Li2FeP4O12 [C2] / hybrid DFT (HSE06) / largest local moment 3.44 μB / μ_0M_s 0.00 T / energy of the lowest non-ferromagnetic order relative to the ferromagnetic state -2 meV per magnetic atom